First-principles data

crystal & system & theory & remark & work function φ [eV] \\
\hline
NbSSe & freestanding sheet, biaxial strain ε∥ = +1.5% & DFT (LDA) & doubtful & 5.95 \\
WZrS4 & freestanding sheet & DFT-HSE06 & doubtful: this k-mesh is coarse for a metal & 5.36 \\
tantalum diselenide & freestanding sheet, uniaxially strained by -0.75% along a shortest lattice vector & DFT-PBE & - & 5.38 \\
Hf2TaSe6 & freestanding sheet, biaxial strain ε∥ = +1.6% & DFT-PBE & - & 4.92 \\
V3SnS8 & freestanding sheet & DFT-r2SCAN & - & 5.95 \\
vanadium disulfide & freestanding sheet & DFT-PBEsol & - & 5.99 \\
CrMoO6 & freestanding sheet & DFT-PBE & doubtful & 8.01 \\
HfTi2Se6 & freestanding sheet, uniaxial ΔL/L0 = -1.2% along the in-plane direction orthogonal to a shortest lattice vector & HSEsol & - & 5.25 \\
HfSnZr2Te8 & freestanding sheet & AM05 & doubtful & 4.94 \\
NbS2 & sheet & DFT-r2SCAN & - & 5.42 \\
GaSbTe3 & freestanding sheet & DFT-PBEsol & doubtful & 4.58 \\
nickel oxide & freestanding sheet, biaxial strain ε∥ = +2% & PW91 & - & 5.10 \\
WNbTe4 & freestanding sheet, biaxial strain ε∥ = +2% & DFT-PBE & - & 4.87 \\
LuNbS6 & freestanding sheet, uniaxial ΔL/L0 = -1.5% along the in-plane direction orthogonal to a shortest lattice vector & DFT-r2SCAN & - & 6.12 \\
MoReS2Te2 & freestanding sheet, uniaxially strained by -1.2% along a shortest lattice vector & DFT-PBEsol & doubtful & 3.77 \\
ZrSeTe & freestanding sheet, biaxial strain ε∥ = +1.5% & vdW-DF-cx & doubtful & 4.88 \\